{"formula": "NH4NaLi2Lu3Be2F17", "sg": "R3, no. 146", "xc": "an optimally tuned hybrid (PBE-based, with a spin-orbit correction)", "computed optimally tuned hybrid-functional separation between the lowest direct gap and the fundamental gap [eV]": 0.02}
{"formula": "alpha-Zn3P2", "sg": "P42/nmc", "xc": "an optimally tuned hybrid (PBE-based, with a spin-orbit correction)", "computed optimally tuned hybrid-functional separation between the lowest direct gap and the fundamental gap [eV]": 0.00}